Simulation summary

Within scalar-relativistic Hartree-Fock, a single gas-phase pair of neutral Al and Ir atoms (lowest electronic state found, classical scattering, repulsive part of the potential, vs. center-of-mass energy) (remark: not checked against measurements) is found to have a momentum-transfer cross section (at 100 eV) of 3.90 Å², a momentum-transfer cross section (at 300 eV) of 2.40 Å², a momentum-transfer cross section (at 1000 eV) of 1.25 Å² and a momentum-transfer cross section (at 3000 eV) of 0.630 Å².

a (11-20) slab in vacuum with 10 cation layers cleaved from bulk wurtzite ZnO (space group P6_3mc) (after adsorption of 1 H2O per 29 Å² on each of the two surfaces) was studied in LDA on r²SCAN+rVV10 geometries (remark: not checked against measurements; sensitive to the arrangement of H), where its magnitude of the difference between its faces' vacuum levels equals 0.00 eV.

The reaction acetone → C3H5O* + H* (as an enolate) on amorphous Al2O3 with 7.2 OH per nm² (1.11 nm² cell) was studied in ωB97M-V//r²SCAN+rVV10 (remark: not checked against measurements; one patch of a glass that a learned potential made; other bonds change too; the slab has a lower form), where its reaction energy (from the separated reactants to the adsorbed products, with the surface annealed) equals -0.72 eV.

Within a collision-limit estimate on PBE0-D3(BJ), the gas-phase reaction SiCl3(NMe2) → SiCl2(NMe2) + Cl (remark: not checked against measurements) is found to have a log10 of an upper bound on the high-pressure rate constant in s⁻¹ (200 °C) of -32.3, a log10 of an upper bound on the high-pressure rate constant in s⁻¹ (300 °C) of -23.6 and a log10 of an upper bound on the high-pressure rate constant in s⁻¹ (400 °C) of -17.6.

A Zn atom (bonded to 4 O; 3.62 Å from the defect) at an O vacancy (charge 0; the missing O was bonded to 4 Zn; nearest metals Zn at 1.5 Å, Zn at 1.8 Å, Zn at 1.9 Å, Zn at 3.2 Å and Zn at 3.3 Å) in amorphous In-Ga-Zn oxide (In:Ga:Zn = 1:1:4) was studied in r²SCAN (remark: not checked against measurements; a learned potential made the glass; with the core hole its sign may differ), where its initial-state Zn 1s binding-energy shift (relative to its element's mean in the defect-free film) equals -0.43 eV and its initial-state Zn 1s binding-energy shift (relative to the same atom without the defect) equals -0.33 eV.

the gas-phase dissociation Mo(acac)⁻ → Mo⁻ + acac (acac: acetylacetonato) was studied in ωB97M-V//ωB97X-D3(BJ) (remark: not checked against measurements; a ground state's spin is unsure; spin-contaminated), where its dissociation energy at 0 K equals 3.22 eV.

Within r²SCAN on HSE06 geometries, a substitutional oxygen dopant in diamond (carbon) (charge -1, spin 1/2, about Cs symmetry, nucleus: C with 4 C at 1.53 to 1.55 Å, 2.34 Å from the atom with the most spin) is found to have a net spin on the atom (in its Voronoi cell) of 0.020 electrons.

Within r²SCAN + T-matrix and Boltzmann transport, fluorine substituting for carbon in zinc-blende carborundum (charge state +1, off-center F, free-carrier scattering neglected, defect concentration 1×10²⁰ cm⁻³) (remark: this method missed its lab check on dopants that give free carriers; the defect's scattering is probably a little low; may not be converged in the phonon mesh; its structure depends on the supercell's size) is found to have a lattice thermal conductivity at 200 K of 302 W/(m K), a lattice thermal conductivity at 400 K of 167 W/(m K) and a lattice thermal conductivity at 600 K of 120 W/(m K).

Within LAK on r²SCAN geometries, an O atom (bonded to 2 In and 2 Zn; 2.79 Å from the defect) at an O vacancy holding one H (charge +1; as H on metal; the missing O was bonded to 3 In and 1 Zn; nearest metals In at 1.9 Å, In at 2.5 Å, In at 2.5 Å, Zn at 2.6 Å and In at 3.3 Å) in amorphous indium gallium zinc oxide with an atomic ratio of In:Ga:Zn = 5:1:3 (remark: such values missed their lab check; a learned potential made the glass; includes a lasting rearrangement of the glass; the sign means little, as η is near 1) is found to have a quadrupole coupling C_Q of ¹⁷O of 1.65 MHz.

H2(ads) on clean Ir(111) (coverage 0.98 per nm², reacted: split into 2 × H (on Ir), 1 H-H bond opened) was studied in rev-vdW-DF2 (remark: the same calculation in r2SCAN+rVV10 missed its lab check; other products may be lower), where its reactive adsorption energy from the gas (negative if exothermic) equals -0.76 eV.

Within r²SCAN+rVV10, wurtzite AlN with Lu on 8.33% of the cation sites ((0001) film at +3% biaxial strain, one quasi-random Al44Lu4N48 cell) is found to have an effective coordination number of Al of 4.0, a mean bond length of Al of 1.923 Å, an effective coordination number of Lu of 4.2, a mean bond length of Lu of 2.178 Å, an effective coordination number of N of 3.9 and a mean bond length of N of 1.932 Å.

A hydrogen–nitrogen defect pair (H_i–N_O) in monoclinic hafnium dioxide (charge +1, spin 1/2, on the O site with 3 Hf at a mean 2.08 Å, about C1 symmetry, nucleus: O with 3 Hf at 2.05 to 2.14 Å, 2.7 Å from the atom with the most spin) was studied in HSE (remark: this charge is never the stable one), where its net p spin on the atom (in its PAW sphere) equals 0.028 electrons.

a 5-atom Ni cluster on Ta(110) (lowest form found, unreacted with the surface) was studied in RPBE (remark: the same calculation in r2SCAN+rVV10 missed its lab check), where its binding energy per atom against isolated adatoms (positive if bound) equals 0.04 eV, its energy to detach one atom as an isolated adatom equals 0.05 eV, its energy per atom relative to the bulk metal equals -0.45 eV, its binding energy per atom against free atoms (positive if bound) equals 4.58 eV and its energy to split into adsorbed clusters of 3 and 2 atoms equals 0.10 eV.

A surface Cu atom (bonded to 9 Cu, and to Cl of the adsorbate; 0.1 Å above the adsorbate-free surface's top heavy atom; one of 3 alike) beside the adsorbed product of the step MoO2Cl2 → MoO2Cl* + Cl* on pristine Cu(111) (at a coverage of 1.14/nm²) was studied in r²SCAN+rVV10 (remark: the product may have lower forms), where its shortest bond length Cu-Cu equals 2.47 Å, its longest bond length Cu-Cu equals 2.61 Å and its bond length Cu-Cl (to the adsorbate) equals 2.36 Å.

Within rev-vdW-DF2, P in place of one Si atom in the top plane of the Si-terminated hexagonal MoSi2(10-11) surface (remark: this method missed its lab check on pure metals) is found to have a substitution energy (P taken from gaseous PH3 minus 3/2 H2, Si returned to solid Si) of -1.00 eV and a segregation energy (from the like site 4.5 Å deep, negative if this site is favored) of -0.92 eV.

Within r²SCAN+rVV10, Ruddlesden-Popper Sr2TiO4 ((001) film at +1% biaxial strain, space group I4/mmm) (remark: not checked against measurements) is found to have a share of O in the valence band edge of 0.98 and a share of Ti in the conduction band edge of 0.95.

Within r²SCAN+rVV10, a short-circuited WSi2(110)/wurtzite GaN(0001)/WSi2(110) capacitor (8 cation planes thick, tetragonal WSi2 strained to fit the film, abrupt single-domain model, at the interface that the polarization points toward) (remark: not checked against measurements; the electrode is strained by up to 6.1%; an electrode reconstructed) is found to have a distance from the film's outermost cations to the electrode's first plane of 2.46 Å, a buckling of the electrode's first plane of 0.39 Å, a Bader charge of the nearer half of the electrode of -0.86 e/nm², a mean Bader charge of the film's outermost N of -1.57 e and a greatest height of the film's N beyond its outermost cations of -0.62 Å.

the gas-phase dissociative electron attachment e⁻ + GeHEt2 → GeEt2 + H⁻ was studied in r²SCAN-D4//ωB97X-D3(BJ) (remark: not checked against measurements), where its thermochemical threshold energy at 0 K equals 1.78 eV.

The reaction Si-O + NH3 → Si-NH2 + H-O of one molecule with one Si-O bond in glassy Si4O5N2 (single typical site: bond length 1.61 Å, Si under attack with 3 O and 1 N neighbors, departing O with 2 Si neighbors and a bond angle of 131°) was studied in r²SCAN+rVV10 (remark: not checked against measurements; a learned potential made the glass), where its energy of the molecule beside the bond before it reacts (relative to the free gas and the empty glass) equals 0.06 eV.

Within scalar-relativistic LDA, a single gas-phase pair of neutral Si and Ar atoms (lowest potential curve found, separated-atom asymptote set to zero) (remark: not checked against measurements) is found to have an interaction energy (0.45 Å apart) of 858.7 eV, an interaction energy (0.5 Å apart) of 636.5 eV, an interaction energy (0.6 Å apart) of 375.4 eV, an interaction energy (0.7 Å apart) of 240.1 eV, an interaction energy (0.8 Å apart) of 163.6 eV and an interaction energy (0.9 Å apart) of 114.1 eV.

Within PBEsol on HSE06 geometries, a nitrogen interstitial defect in monoclinic indium gallium zinc oxide (P2/m) (Ga and Zn ordered in rows, charge +1, spin 1, about Cs symmetry, nucleus: N with 1 O at 1.24 Å and 2 In at 2.26 Å, part of the defect and with the most spin) (remark: this charge is never the stable one) is found to have an isotropic ¹⁴N hyperfine coupling a of 14.8 MHz, an axial ¹⁴N hyperfine coupling b (A∥ = a + 2b) of -15.2 MHz, a quadrupole coupling eQVzz/h of ¹⁴N of 1.71 MHz and a net spin on the atom (in its Voronoi cell) of 1.091 electrons.

The reaction [CO2]H* + RuO4 → [CO2]ORuO2(OH)* at a full inhibitor layer of HCOOH (bound by HCOOH → CHO2* + ½ H2; 5.6 per nm²) on clean TiN(100) (at a gas pressure of 10 Pa, in a 1.78 nm² simulation cell) was studied in transition-state theory on rev-vdW-DF2//r²SCAN+rVV10 (remark: not checked against measurements; its electronic state is in doubt; the adsorbed precursor is ionized, so this holds only at about one per cell; with estimated vibrations), where its Arrhenius activation energy of the reaction from the adsorbed state (250 °C) equals 0.54 eV and its log10 of the rate constant of the reaction from the adsorbed state in s⁻¹ (250 °C) equals 5.6.

An O atom (bonded to 3 In; 2.59 Å from the defect) at an O vacancy (charge +2; the missing O was bonded to 3 In; nearest metals In at 2.1 Å, In at 2.6 Å, In at 3.4 Å, In at 3.5 Å and In at 3.5 Å) in a-In-Zn-O (cation ratio In:Zn = 2:1) was studied in r²SCAN (remark: not checked against measurements; a learned potential made the glass; without the cell's charged background, about 0.2 eV higher per unit of positive charge; with the core hole its sign may differ), where its initial-state O 1s binding-energy shift (relative to its element's mean in the defect-free film) equals -0.02 eV and its initial-state O 1s binding-energy shift (relative to the same atom without the defect) equals 0.19 eV.

gaseous AlH2(NMe2) (name: (dimethylamido)dihydridoaluminium) was studied in ωB97M-V//ωB97X-D3(BJ) (remark: not checked against measurements; the ion is at best metastable), where its adiabatic electron affinity equals -0.14 eV and its anion vertical detachment energy equals 0.50 eV.

Within DD-PBE0 on HSE06 geometries, a phosphorus self-interstitial in zinc-blende indium(III) phosphide (F-43m) (charge +2, spin 1/2, about C3v symmetry, nucleus: P with 1 P at 2.34 Å and 4 In at 2.63 to 2.75 Å, 2.34 Å from the atom with the most spin, mean of 3 alike) (remark: this charge is never the stable one; the isotropic part lacks core polarization) is found to have an isotropic ³¹P hyperfine coupling a of 55.9 MHz and an axial ³¹P hyperfine coupling b (A∥ = a + 2b) of 24.2 MHz.

Within HSE06 on r²SCAN geometries, the metal atom (of those within 4 Å) whose 1s level changes most at interstitial H (charge +1) in a-In-Ga-O (cation ratio In:Ga = 1:1) (remark: such values missed their lab check; a learned potential made the glass; some sites include a lasting rearrangement of the glass) is found to have a size of the quadrupole coupling C_Q of ⁷¹Ga (mean over 6 sites where that is Ga) of 17.5 MHz, a size of the quadrupole coupling C_Q of ⁷¹Ga (lowest of 6 sites where that is Ga) of 7.3 MHz, a size of the quadrupole coupling C_Q of ⁷¹Ga (highest of 6 sites where that is Ga) of 30.9 MHz and a scatter (1σ) of the size of the quadrupole coupling C_Q of ⁷¹Ga (over 6 sites where that is Ga) of 9.2 MHz.

Within transition-state theory on ωB97M-V//r²SCAN+rVV10, (cyclopentadienyl)tris(dimethylamido)hafnium adsorbed on a full inhibitor layer of methanesulfonic acid (bound by MeSO3H + OH* → CH3SO3* + H2O; 3.4 per nm²), less one molecule per cell, on amorphous SiO2 with 4.1×10¹⁴ OH/cm² (at a gas pressure of 10 Pa, in a 1.45 nm² simulation cell) (remark: not checked against measurements; one patch of a glass that a learned potential made; the slab has a lower form; with estimated vibrations) is found to have a log10 of the equilibrium fractional coverage by the intact molecule, ignoring reactions (250 °C) of -8.3.

(Mg, Hf)-codoped w-GaN with Mg on 16.7% and Hf on 16.7% of cation sites (zero stress, one Ga32Mg8Hf8N48 special quasirandom structure (SQS), single-domain) was studied in HSE (remark: the same calculation in r2SCAN+rVV10 missed its lab check), where its piezoelectric constant d33 equals 9.8 pm/V, its piezoelectric constant d31 equals -3.7 pm/V, its piezoelectric constant d15 equals -3.1 pm/V and its piezoelectric constant d33,f of a clamped film (along c) equals 6.52 pm/V.

Aluminum substituting for silicon in cubic trimolybdenum silicide (Pm-3n) was studied in r²SCAN + defect scattering theory (remark: not checked against measurements), where its residual resistivity in the dilute limit equals 0.535 μΩ cm per at.%.

Within HSE06 on r²SCAN geometries, aluminum impurity on a silicon site at a pure-edge Lomer dislocation in cubic elemental silicon (Fd-3m) (Burgers vector 1/2⟨110⟩, line along ⟨110⟩, glide plane (001), core structure: 5/7 ring, one defect per 15.4 Å of line) (remark: the same calculation in r2SCAN missed its lab check; the crystal between the cell's cores is strongly sheared) is found to have a binding energy to the dislocation (positive if they attract, Fermi level 0.23 eV above the valence band) of 1.02 eV and a binding energy to the dislocation (positive if they attract, Fermi level 0.93 eV above the valence band) of 1.02 eV.

Within r²SCAN with spin–orbit coupling, tetragonal TaPd (P4/nmm) (DFT-r2SCAN optimised crystal structure) is found to have a ballistic conductance per area (across the (001) plane) of 0.433 ×10¹⁵ S/m², a ballistic conductance per area (across the (100) plane) of 0.721 ×10¹⁵ S/m², a ballistic conductance per area (across the (110) plane) of 0.688 ×10¹⁵ S/m², a ballistic conductance per area (across the (101) plane) of 0.662 ×10¹⁵ S/m² and a ballistic conductance per area (across the (111) plane) of 0.667 ×10¹⁵ S/m².

Within rev-vdW-DF2, the reaction H2* + F* → HF* + H* on W(110) (remark: not checked against measurements) is found to have a reaction energy (each species adsorbed separately) of 0.59 eV.